Computed values

According to WC, BiFeO3 (space group R3c) (at p = 5 GPa) has a net moment of 0.00 μB per atom. As measured, BiFeO3 (perovskite) has a saturation moment per atom of 0.01 μB (in a saturating field, 5 K, weak ferromagnetism of canted antiferromagnet, epitaxial film, SQUID magnetometry).
According to AM05, O6SnSr2Ti (space group P4/mmm) has a volume of 12.7 Å³ per atom.